Task: estimate the r2SCAN, from the elastic constants result for LaVO4 (P21/c).
Answer: longitudinal elastic wave velocity of the polycrystalline aggregate 5.66 km/s, polycrystalline shear wave velocity vs 2.90 km/s and Debye characteristic temperature from elastic data 396 K

Task: estimate the DFT (r2SCAN) result for CHf₆O₂ (P-31m).
Answer: volumetric mass density 13.22 g cm⁻³, formation energy ΔEcp relative to the most competing phases 90 meV/atom, crystal binding energy relative to isolated atoms 7.18 eV per atom and density of states at the Fermi energy 0.72 per eV per atom

Task: estimate the r2SCAN+rVV10 result for CaGeSe2 (R-3m).
Answer: E_f -1.2 eV per atom

Q: What does r2SCAN, from the optical spectrum give for NVZr (P4/nmm)?
A: The plasma frequency ωp of the free electrons is 4.84 eV.

Q: What does HSEsol, of the electrons alone, at long wavelengths give for zinc-blende AlAs (F-43m)?
A: The birefringence is 0.000 and the refractive index is 2.864.
Experimentally, AlAs (F-43m) has a refractive index of 3.1 (approximate).

Task: estimate the r2SCAN+rVV10 result for Ta₇W (R-3m).
Answer: spectral width of the hyperbolic region 0.00 eV, CIELAB chroma 4, CIE L* 71, CIE a* 4, CIELAB b* -2 and smallest eigenvalue of the plasma frequency tensor 7.75 eV

Task: estimate the harmonic phonons in HSE06 (as a correction to r2SCAN's) result for Cu₂GeS₂Se₂Zn (Pmn2₁).
Answer: average phonon frequency (HSE06) 181 cm-1, vibrational zero-point energy (ZPE) with the HSE06 hybrid functional 33.7 meV/atom, wavenumber of the softest cell-doubling phonon with the HSE06 hybrid functional (negative when imaginary) 41 cm-1, maximum phonon frequency (HSE06) 395 cm-1, 1D u_rms (Ge, 0 K, HSE06) 0.0401 Å and average force constant of germanium (HSE06) 237 N/m

Q: What does r2SCANh give for ilmenite-type ZnTiO3 (R-3)?
A: The calculated direct band gap is 4.48 eV, the volumetric mass density is 5.23 g cm⁻³ and the formation energy ΔEcp relative to the most competing phases is 9 meV/atom.
In experiments on it, the band gap is 3.1 eV and the density is 5.16 g/cm³.